Computed values

Compound  Symmetry  Functional  Result
ZnIn$_{2}$Se$_{2}$S$_{2}$  P1  r2SCAN+rVV10  electron mass (at 9° from [01−1]) 0.17 m_e; electron mass (at 11° from a) 0.18 m_e; electron mass (at 22° from [111]) 0.22 m_e
Sr$_{3}$MgRe$_{2}$N$_{6}$  P$\bar{3}$m1  r2SCAN meta-GGA  electron mass (in the ab plane) 0.94 m_e; electron mass (along c) 0.88 m_e
CsYCdCl$_{6}$  P312  r2SCAN+rVV10  electron mass (in the ab plane) 0.74 m_e; electron mass (along c) 1.6 m_e
La2(SeO4)3  R-3c  r2SCAN meta-GGA  electron mass (in the ab plane) 2.1 m_e; electron mass (along c) 1.9 m_e
YbAl$_{2}$Cl$_{8}$  I4$_{1}$/acd  r2SCAN+rVV10  electron mass (in the ab plane) 0.45 m_e; electron mass (along c) 0.47 m_e
C$_{6}$H$_{14}$Cl$_{2}$N$_{8}$Sn  P2$_{1}$/c  r2SCAN+rVV10  electron mass (at 3° from [101]) 11 m_e; electron mass (along b) 12 m_e; electron mass (at 17° from [10−1]) 19 m_e
alpha-KHoW$_{2}$O$_{8}$  -  r2SCAN meta-GGA  electron mass (at 3° from [10−1]) 2.3 m_e; electron mass (at 21° from [101]) 3.6 m_e; electron mass (along b) 24 m_e
CeY$_{2}$In$_{3}$Te$_{6}$  C2/m  r2SCAN+rVV10  electron mass (along a) 5.2 m_e; electron mass (along b) 6.6 m_e; electron mass (normal to the ab plane) 11 m_e
MnNbVO6  Pca21  r2SCAN+U  electron mass (along a) 2.6 m_e; electron mass (along c) 2.9 m_e
Sr$_{2}$Ag$_{2}$SeSF$_{2}$  P4mm  r2SCAN meta-GGA  electron mass (in the ab plane) 0.32 m_e; electron mass (along c) 0.47 m_e
Nd$_{4}$Cu$_{2}$O$_{7}$  C2/m  r2SCAN meta-GGA  electron mass (along b) 0.33 m_e; electron mass (along c) 0.51 m_e; electron mass (normal to the bc plane) 0.74 m_e
TmHIBr  R3m  r2SCAN+rVV10  electron mass (in the ab plane) 1.2 m_e; electron mass (along c) 0.55 m_e
C$_{14}$H$_{12}$N$_{2}$O$_{2}$  Pc  r2SCAN+rVV10  electron mass (along b) 6.4 m_e; electron mass (at 21° from [101]) 12 m_e
NaNpO2(CO3)  Pmn21  r2SCAN meta-GGA  electron mass (along a) 35 m_e
C3H8N10O  P-1  r2SCAN+rVV10  electron mass (at 13° from the normal to the bc plane) 8.4 m_e; electron mass (at 16° from b) 11 m_e; electron mass (at 11° from the normal to the ab plane) 17 m_e
Ba3Rh2WO9  P63/mmc  r2SCAN meta-GGA  electron mass (in the ab plane) 3.8 m_e; electron mass (along c) 1.2 m_e
BiFeO$_{4}$  I4$_{1}$/a  r2SCAN+U  electron mass (in the ab plane) 0.26 m_e; electron mass (along c) 0.13 m_e
BaLaAuSeS$_{2}$  Cmcm  r2SCAN+rVV10  electron mass (along a) 0.59 m_e; electron mass (along c) 1.4 m_e; electron mass (along b) 2.1 m_e
AgAl$_{11}$O$_{17}$  Ama2  r2SCAN meta-GGA  electron mass (along c) 0.68 m_e; electron mass (along b) 0.73 m_e; electron mass (along a) 0.82 m_e
potassium Kurrol's salt (KPO$_{3}$)  P2$_{1}$/c  r2SCAN meta-GGA  electron mass (at 8° from a) 0.59 m_e; electron mass (across that direction) 0.54 m_e
CsEr2Ag3Te5  Cmcm  r2SCAN+rVV10  electron mass (along a) 0.23 m_e; electron mass (along c) 1.7 m_e; electron mass (along b) 2.5 m_e
MnInBrCl$_{2}$  P2$_{1}$/m  r2SCAN+U+rVV10  electron mass (at 2° from the normal to the ab plane) 1.3 m_e; electron mass (across that direction) 0.48 m_e
YVNi$_{2}$Sn$_{2}$  Pmn2$_{1}$  r2SCAN meta-GGA  electron mass (along c) 0.80 m_e; electron mass (along a) 1.3 m_e; electron mass (along b) 3.7 m_e
Sr$_{3}$AsN  C2/m  r2SCAN+rVV10  electron mass (at 24° from [10−1]) 0.10 m_e; electron mass (along b) 0.26 m_e; electron mass (at 11° from [101]) 0.51 m_e